{"formula": "the reaction PH2* → PH* + H* on Ni/Si-terminated NiSi(111)", "xc": "rev-vdW-DF2", "remark": "this method missed its lab check; the surface itself rearranges", "reaction barrier measured from the adsorbed reactant [eV]": 0.27}
{"formula": "reaction PtCl2(CO)* → PtCl2* + CO* on Si-terminated PtSi(011) (axes b < a < c)", "xc": "rev-vdW-DF2", "remark": "this method missed its lab check", "reaction barrier measured from the adsorbed reactant [eV]": 1.24}
{"formula": "dissociation step *Al(C2H5)F2 → *AlF2 + *C2H5 on the (110) facet of RhAl terminated by both Al and Rh", "xc": "optB88-vdW//rev-vdW-DF2", "remark": "the same calculation in rev-vdW-DF2 missed its lab check", "reaction barrier measured from the adsorbed reactant [eV]": 0.85, "transition-state energy relative to the gas-phase reactant [eV]": -1.18}
{"formula": "dissociation of adsorbed SiCH3 into adsorbed CH3 and an adsorbed Si atom on Ni-terminated δ-Ni2Si(100) (axes b < a < c)", "xc": "rev-vdW-DF2", "remark": "this method missed its lab check; the surface itself rearranges", "reaction barrier measured from the adsorbed reactant [eV]": 0.92}
{"formula": "dissociation step *CoH(PF2)(PF3) → *CoH(PF3) + *PF2 on the (110) facet of CoAl terminated by both Al and Co", "xc": "optB88-vdW//rev-vdW-DF2", "remark": "the same calculation in rev-vdW-DF2 missed its lab check", "reaction barrier measured from the adsorbed reactant [eV]": 0.76}
{"formula": "decomposition of surface-bound SiBrN(CH3)2 to surface-bound N(CH3)2 and SiBr on silicon-terminated NbSi2(10-12)", "xc": "optB88-vdW//rev-vdW-DF2", "remark": "the same calculation in rev-vdW-DF2 missed its lab check", "reaction barrier measured from the adsorbed reactant [eV]": 0.41}
{"formula": "reaction CH2C* → CH2* + C* on Sc/Si-terminated ScSi(010) (axes c < a < b)", "xc": "optB88-vdW//rev-vdW-DF2", "remark": "the same calculation in rev-vdW-DF2 missed its lab check; the program warned about an electronic state", "reaction barrier measured from the adsorbed reactant [eV]": 1.71}
{"formula": "reaction Ru(cymene)* → Ru* + cymene* on Ru(10-15)", "case": "cymene: p-cymene", "xc": "r²SCAN+rVV10//rev-vdW-DF2", "remark": "the same calculation in rev-vdW-DF2 missed its lab check; DFT didn't follow the whole path; an earlier saddle may be higher", "reaction barrier measured from the adsorbed reactant [eV]": 1.38}
{"formula": "loss of one H atom from adsorbed SiH2I to the surface, forming SiHI* and H*, on Si-terminated WSi2(112) in the tetragonal phase", "xc": "optB88-vdW//rev-vdW-DF2", "remark": "the same calculation in rev-vdW-DF2 missed its lab check", "reaction barrier measured from the adsorbed reactant [eV]": 0.53}
{"formula": "Al(CH3CH(CH2)CH3)(CH3O)* → Al(CH3CH(CH2)CH3)* + CH3O* on the Al-terminated Al3Ta(110) surface", "xc": "r²SCAN+rVV10//rev-vdW-DF2", "remark": "the same calculation in rev-vdW-DF2 missed its lab check", "reaction barrier measured from the adsorbed reactant [eV]": 0.89}
{"formula": "dissociation step *Ni(C2H4)Cl → *NiCl + *C2H4 on the (110) facet of NiAl terminated by both Al and Ni", "xc": "RPBE//rev-vdW-DF2", "remark": "only an estimate, as no saddle converged", "reaction barrier measured from the adsorbed reactant [eV]": 0.87}
{"formula": "Ti(CH3)Cl3(ads) → Ti(CH3)Cl2(ads) + Cl(ads) on Si-terminated C54-phase TiSi2(111)", "xc": "rev-vdW-DF2", "remark": "this method missed its lab check", "reaction barrier measured from the adsorbed reactant [eV]": 0.78, "transition-state energy relative to the gas-phase reactant [eV]": -0.32}
{"formula": "reaction cyclo[CCHCHCHCH]* → cyclo[CCCHCHCH]* + H* on Al/Sc-terminated Al3Sc(111) precovered with 13.8 Al per nm²", "case": "slab area 1.16 × 10⁻¹⁴ cm² per cell", "xc": "r²SCAN+rVV10//rev-vdW-DF2", "remark": "the same calculation in rev-vdW-DF2 missed its lab check on clean surfaces' barriers", "reaction barrier measured from the adsorbed reactant [eV]": 1.04, "ΔEa,app (covered − clean), with gas-phase reference states [eV]": 0.41}
{"formula": "CH* → C* + H* on the Al-terminated (110) surface of Al3Ti", "xc": "rev-vdW-DF2", "remark": "this method missed its lab check", "reaction barrier measured from the adsorbed reactant [eV]": 1.22}
{"formula": "Al(C2H5)Cl2_ads → Al(C2H5)Cl_ads + Cl_ads on aluminum-terminated RuAl(100)", "xc": "optB88-vdW//rev-vdW-DF2", "remark": "the same calculation in rev-vdW-DF2 missed its lab check", "reaction barrier measured from the adsorbed reactant [eV]": 0.48, "transition-state energy relative to the gas-phase reactant [eV]": -1.86}
{"formula": "surface dissociation step Ti(NH2)* + * → Ti(NH)* + H* on N/Ti-terminated TiN(100)", "xc": "RPBE//rev-vdW-DF2", "remark": "the barrier may be too low, as DFT didn't follow the whole path", "reaction barrier measured from the adsorbed reactant [eV]": 0.87}
{"formula": "CH3CH(CH3)OH* → CH3CH(CH3)O* + H* on Ir(111) precovered with 11.6 F/nm²", "case": "slab area 1.03 × 10⁻¹⁴ cm² per cell", "xc": "optB88-vdW//rev-vdW-DF2", "remark": "the same calculation in rev-vdW-DF2 missed its lab check on clean surfaces' barriers", "reaction barrier measured from the adsorbed reactant [eV]": 1.48, "ΔEa,app (covered − clean), with gas-phase reference states [eV]": -0.77}
{"formula": "the reaction AlH(CH3)F* → AlHF* + CH3* on Al-terminated γ-TiAl(110)", "xc": "optB88-vdW//rev-vdW-DF2", "remark": "the same calculation in rev-vdW-DF2 missed its lab check", "reaction barrier measured from the adsorbed reactant [eV]": 0.81, "transition-state energy relative to the gas-phase reactant [eV]": -1.00}
{"formula": "the reaction SiCl3CH3* → CH3* + SiCl3* on Si-terminated ZrSi2(021) (axes c < a < b)", "xc": "optB88-vdW//rev-vdW-DF2", "remark": "the same calculation in rev-vdW-DF2 missed its lab check", "reaction barrier measured from the adsorbed reactant [eV]": 1.76, "transition-state energy relative to the gas-phase reactant [eV]": 1.25}
{"formula": "the reaction CH3CHCH* → CH2CHCH* + H* on Cu(111)", "xc": "rev-vdW-DF2", "remark": "this method missed its lab check", "reaction barrier measured from the adsorbed reactant [eV]": 1.16}
{"formula": "the reaction CH3CHNCH3* → CH3CNCH3* + H* on Ru/Si-terminated CsCl-type RuSi(110)", "xc": "rev-vdW-DF2", "remark": "this method missed its lab check", "reaction barrier measured from the adsorbed reactant [eV]": 0.43, "transition-state energy relative to the gas-phase reactant [eV]": -0.66}
{"formula": "surface dissociation step PH2* + * → PH* + H* on Al/Ir-terminated IrAl(110)", "xc": "optB88-vdW//rev-vdW-DF2", "remark": "the same calculation in rev-vdW-DF2 missed its lab check; the saddle is mainly another motion than the bond's breaking", "reaction barrier measured from the adsorbed reactant [eV]": 0.71}
{"formula": "dissociation of C2H4* into CH2CH* and H* on N-terminated ε-TaN(10-11)", "xc": "r²SCAN+rVV10//rev-vdW-DF2", "remark": "the same calculation in rev-vdW-DF2 missed its lab check", "reaction barrier measured from the adsorbed reactant [eV]": 0.82, "transition-state energy relative to the gas-phase reactant [eV]": -1.54}
{"formula": "CH3CH(C)NC(CH3)NCH(CH)CH3* → CH3CH(C)NC(CH3)N* + CH3CHCH* on Co(0001)", "xc": "optB88-vdW//rev-vdW-DF2", "remark": "the same calculation in rev-vdW-DF2 missed its lab check", "reaction barrier measured from the adsorbed reactant [eV]": 0.94}
{"formula": "splitting of surface-bound MoO2(NH3)Br2 into surface-bound MoO2(NH3)Br and one bromine adatom on the (001) face of beta-Mo2N terminated by molybdenum and nitrogen", "xc": "r²SCAN+rVV10//rev-vdW-DF2", "remark": "the same calculation in rev-vdW-DF2 missed its lab check; further bonds break past the saddle", "reaction barrier measured from the adsorbed reactant [eV]": 0.48}
{"formula": "decomposition of surface-bound Co(CO)2 to surface-bound Co(CO) and CO on silicon-terminated CoSi2(111)", "xc": "RPBE//rev-vdW-DF2", "reaction barrier measured from the adsorbed reactant [eV]": 0.03}
{"formula": "breakdown of CH2C(C)CH2 already adsorbed on Al-terminated θ-CuAl2(001) into co-products CH2CC* and CH2*", "xc": "RPBE//rev-vdW-DF2", "remark": "the surface itself rearranges", "reaction barrier measured from the adsorbed reactant [eV]": 1.67}
{"formula": "PF* → F* + P* on the Si-terminated IrSi(011) surface (b < a < c setting)", "xc": "RPBE//rev-vdW-DF2", "reaction barrier measured from the adsorbed reactant [eV]": 0.24}
{"formula": "dissociation of adsorbed CH2CCH into adsorbed CHCCH and H on Mo(110)", "xc": "r²SCAN+rVV10//rev-vdW-DF2", "remark": "the same calculation in rev-vdW-DF2 missed its lab check", "reaction barrier measured from the adsorbed reactant [eV]": 0.66}
{"formula": "the reaction CCHCHC* → CCHCC* + H* on W(110)", "xc": "optB88-vdW//rev-vdW-DF2", "remark": "the same calculation in rev-vdW-DF2 missed its lab check", "reaction barrier measured from the adsorbed reactant [eV]": 1.07}
{"formula": "surface dissociation step CH2OH* + * → CHOH* + H* on Si/Ti-terminated Ti5Si3(0001)", "xc": "RPBE//rev-vdW-DF2", "remark": "its magnetic state may differ from rev-vdW-DF2's; the program warned about an electronic state; the barrier may be too low, as DFT didn't follow the whole path", "reaction barrier measured from the adsorbed reactant [eV]": 1.14}
{"formula": "dissociation of adsorbed CHCO into adsorbed CHC and O on Pt(111)", "xc": "rev-vdW-DF2", "remark": "this method missed its lab check", "reaction barrier measured from the adsorbed reactant [eV]": 2.82}